{"compound": "cubic GaP", "system": "missing P atom adjacent to a substitutional Mg impurity at the Ga site, charge +1, spin 1/2, about C3v symmetry, nucleus: P with 3 Ga at 2.32 to 2.35 Å and 1 Mg at 2.46 Å, 4.65 Å from the atom with the most spin, mean of 3 alike", "method": "HSE06", "remark": "this charge is never the stable one; the isotropic part lacks core polarization", "isotropic ³¹P hyperfine coupling constant [MHz]": 4.44, "³¹P anisotropic hyperfine coupling constant b (A∥ = a + 2b) [MHz]": 4.11}